DFT results

[r2SCAN + SOC] weberite-type La3TaO7 (Cmcm), holes: thermopower S with 1e+18 carriers/cm³ at 600 K = 716 μV K⁻¹, thermopower S with 1e+19 carriers/cm³ at 600 K = 518 μV K⁻¹, thermopower S with 1e+20 carriers/cm³ at 600 K = 321 μV K⁻¹, thermopower S with 1e+21 carriers/cm³ at 600 K = 140 μV K⁻¹
[r2SCAN + SOC] SrPdF4 (I4/mcm), holes (remark: The undoped crystal's own electrons and holes change the coefficient by 10 μV/K or more up to 10¹⁸ per cm³ at 900 K, and the second set's often at heavier doping and lower temperature too. Those values hang on the gap, and on giving electrons and holes the same relaxation time. r2SCAN usually makes a gap too narrow. HSE06 gives these bands a gap of 3.58 eV; The holes are so heavy that they may hop rather than move in bands, which the calculation assumes): thermopower S with 1e+18 carriers/cm³ at 900 K = 653 μV K⁻¹, thermopower S with 1e+19 carriers/cm³ at 900 K = 650 μV K⁻¹, thermopower S with 1e+20 carriers/cm³ at 900 K = 454 μV K⁻¹, thermopower S with 1e+21 carriers/cm³ at 900 K = 252 μV K⁻¹
[r2SCAN + SOC] ScBiS₃ (#11), holes in the valence band (remark: The undoped crystal's own electrons and holes change the coefficient by 10 μV/K or more up to 10¹⁸ per cm³ at 900 K, and the second set's often at heavier doping and lower temperature too. Those values hang on the gap, and on giving electrons and holes the same relaxation time. r2SCAN usually makes a gap too narrow. HSE06 gives these bands a gap of 1.39 eV): maximum PF/τ at 300 K = 8.0 ×10¹⁰ W/(m K² s), maximum PF/τ at 600 K = 16 ×10¹⁰ W/(m K² s), maximum PF/τ at 900 K = 22 ×10¹⁰ W/(m K² s)
[r2SCAN + SOC] Sn₃F₈ (#14), electrons in the conduction band: maximum PF/τ at 300 K = 14 ×10¹⁰ W/(m K² s), maximum PF/τ at 600 K = 33 ×10¹⁰ W/(m K² s), maximum PF/τ at 900 K = 43 ×10¹⁰ W/(m K² s)
[HSE06 + SOC] RbYSeO₃Cl₂ (#2), holes in the valence band (remark: The holes are so heavy that they may hop rather than move in bands, which the calculation assumes): thermopower S with 1e+18 carriers/cm³ at 600 K = 787 μV K⁻¹, thermopower S with 1e+19 carriers/cm³ at 600 K = 588 μV K⁻¹, thermopower S with 1e+20 carriers/cm³ at 600 K = 390 μV K⁻¹, thermopower S with 1e+21 carriers/cm³ at 600 K = 196 μV K⁻¹
[r2SCAN+rVV10] SiSeS (#14), 300 K: κph ∥ a = 1.3 W/mK, lattice thermal conductivity along the b axis = 3.0 W/mK, c-axis phonon thermal conductivity kph = 6.0 W/mK
[DFT-r2SCAN] Pd₆Sr₂As₃ (#189): ħω_p = 2.7 eV, r.m.s. band velocity at the Fermi level = 0.49 ×10⁶ m/s, DOS at EF summed over both spin channels = 0.22 per eV per atom, λe-ph = 0.15, electron-phonon coupling parameter for transport = 0.16, phonon energy ħω where cumulative λtr(ω) reaches λtr/2 = 12 meV
[r2SCAN and r2SCAN+rVV10] Ga₃AsSe₃ (#8) (remark: signs depend on the cell's orientation): ionic part of the EO coefficient r42 = 0.11 pm/V, ionic part of the EO coefficient r23 = 0.09 pm/V, ionic part of the EO coefficient r31 = -0.01 pm/V, ionic part of the EO coefficient r11 = 0.52 pm/V, ionic part of the EO coefficient r53 = -0.11 pm/V, ionic part of the EO coefficient r21 = 0.19 pm/V
[HSE06 + SOC] SbO(AsO4) (P212121), holes (remark: The holes are so heavy that they may hop rather than move in bands, which the calculation assumes): maximum PF/τ at 300 K = 10 ×10¹⁰ W/(m K² s), maximum PF/τ at 600 K = 12 ×10¹⁰ W/(m K² s), maximum PF/τ at 900 K = 12 ×10¹⁰ W/(m K² s)
[r2SCAN+rVV10] In₃SbS₆ (#11) (remark: has imaginary modes): largest imaginary phonon frequency = -31 cm-1, upper limit of the phonon spectrum = 360 cm-1, highest LO phonon frequency at Γ = 360 cm-1
[DFT-r2SCAN] PtBaTeO₆ (#149), 600 K: phonon thermal conductivity (κph) = 4.0 W/mK, isotopically pure lattice thermal conductivity = 4.1 W/mK, polycrystalline lattice thermal conductivity (100 nm grain size) = 3.3 W/mK, lattice component of thermal diffusivity = 1.6 mm²/s, ρc_v = 2.46 MJ/(m³ K), heat-capacity-weighted mean anharmonic linewidth relative to frequency (%) = 1.8
[DFT-r2SCAN] CdAsP (#24), 300 K: intragrain lattice thermal conductivity along a for a grain size of 100 nm = 3.5 W/mK, intragranular κ_lat along the b axis (grain size 100 nm) = 1.6 W/mK, phonon thermal conductivity in the c direction inside one 100 nm grain = 2.0 W/mK
[r2SCAN + SOC] half-Heusler SnPtTh (remark: The undoped crystal's own electrons and holes change the coefficient by 10 μV/K or more up to 10¹⁸ per cm³ at 600 K and up to 10¹⁹ at 900 K, and the second set's often at heavier doping and lower temperature too. Those values hang on the gap, and on giving electrons and holes the same relaxation time. HSE06 gives these bands a gap of 0.95 eV): intrinsic thermopower at 600 K = -17 μV K⁻¹, intrinsic thermopower at 900 K = -4 μV K⁻¹
[DFT-r2SCAN] Hf₃Ca₂S₈ (#12), 600 K: intragrain lattice thermal conductivity along a for a grain size of 100 nm = 1.1 W/mK, intragranular κ_lat along the b axis (grain size 100 nm) = 1.3 W/mK, phonon thermal conductivity in the c direction inside one 100 nm grain = 1.5 W/mK
[DFT-r2SCAN] wurtzite BN: constant-volume specific heat capacity at 298 K = 0.638 J g⁻¹ K⁻¹
[r2SCAN+U] CoSO₄ (#62): net spin moment = 0.00 μB/atom